Calculated properties

[HSE] SrCu2S2 in I4/mmm: calculated smallest direct band-gap energy Eg,dir = 2.19 eV, calculated Eg (with SOC) = 2.12 eV
[HSE] Tl2InBr5 in I4mm: calculated smallest direct band-gap energy Eg,dir = 3.71 eV, calculated Eg (with SOC) = 3.47 eV, calculated lowest direct bandgap including spin-orbit interaction = 3.55 eV
[HSE] PrICl2 in P21/m (remark: 4f levels left out): calculated smallest direct band-gap energy Eg,dir = 3.94 eV, calculated Eg (with SOC) = 3.71 eV, calculated lowest direct bandgap including spin-orbit interaction = 3.71 eV
[HSE] Ca2MnBr6 in C2/m: calculated smallest direct band-gap energy Eg,dir = 4.72 eV
[HSE] Gd2MgIrO6 in P2_1/c: calculated smallest direct band-gap energy Eg,dir = 1.40 eV
[HSE] Rb6AuI2Br3 in C2/m: calculated smallest direct band-gap energy Eg,dir = 4.03 eV, calculated Eg (with SOC) = 3.95 eV, calculated lowest direct bandgap including spin-orbit interaction = 3.97 eV
[r²SCAN+rVV10] C15H15Cl2N5OPd in P-1: calculated smallest direct band-gap energy Eg,dir = 2.44 eV
[HSE] BaSn2F6 in C2/c: calculated smallest direct band-gap energy Eg,dir = 4.30 eV, calculated Eg (with SOC) = 4.29 eV, calculated lowest direct bandgap including spin-orbit interaction = 4.29 eV
[HSE] Pb3CdF8 in Pm-3m: calculated smallest direct band-gap energy Eg,dir = 5.64 eV, calculated Eg (with SOC) = 5.37 eV, calculated lowest direct bandgap including spin-orbit interaction = 5.37 eV
[HSE] LaAuOTe in Cmme: calculated smallest direct band-gap energy Eg,dir = 1.83 eV, calculated Eg (with SOC) = 1.00 eV, calculated lowest direct bandgap including spin-orbit interaction = 1.67 eV
[r²SCAN] TlScCr2O8 in P-3m1: calculated smallest direct band-gap energy Eg,dir = 2.67 eV, calculated Eg (with SOC) = 2.66 eV
[HSE] Cd3GeO5 in P4/nmm: calculated smallest direct band-gap energy Eg,dir = 1.95 eV, calculated Eg (with SOC) = 1.95 eV
[r²SCAN] Na2Al2SiS6 in Cc: calculated smallest direct band-gap energy Eg,dir = 3.70 eV
[r²SCAN+U] Li2CoOF3 in P41: calculated smallest direct band-gap energy Eg,dir = 2.04 eV
[r²SCAN+rVV10] ThSnCl6 in P-31c: calculated smallest direct band-gap energy Eg,dir = 3.46 eV, calculated Eg (with SOC) = 3.23 eV
[HSE] Mg4Mo3O12 in Pnma: calculated smallest direct band-gap energy Eg,dir = 1.72 eV
[HSE] Mg2SiTe4 in Pnma: calculated smallest direct band-gap energy Eg,dir = 1.61 eV, calculated Eg (with SOC) = 1.47 eV, calculated lowest direct bandgap including spin-orbit interaction = 1.47 eV
[HSE] K2HoNpO6 in Fm-3m (remark: 4f levels left out): calculated smallest direct band-gap energy Eg,dir = 3.08 eV, calculated Eg (with SOC) = 2.73 eV, calculated lowest direct bandgap including spin-orbit interaction = 2.73 eV
[HSE] monoclinic zirconium(IV) fluoride: calculated smallest direct band-gap energy Eg,dir = 7.16 eV, calculated Eg (with SOC) = 7.05 eV
[r²SCAN+U] FrMgCoF6 in Imma: calculated smallest direct band-gap energy Eg,dir = 2.56 eV, calculated Eg (with SOC) = 2.47 eV
[HSE] Cs3Sr2CaF9 in P-3m1: calculated smallest direct band-gap energy Eg,dir = 8.70 eV, calculated Eg (with SOC) = 8.65 eV
[r²SCAN+rVV10] RbLi2TaSe4 in Ama2: calculated smallest direct band-gap energy Eg,dir = 2.46 eV, calculated Eg (with SOC) = 2.40 eV
[HSE] Cu2PtF6 in C2/c: calculated smallest direct band-gap energy Eg,dir = 0.61 eV
[HSE] Fr2ThI6 in Fm-3m: calculated smallest direct band-gap energy Eg,dir = 3.87 eV, calculated Eg (with SOC) = 3.60 eV, calculated lowest direct bandgap including spin-orbit interaction = 3.60 eV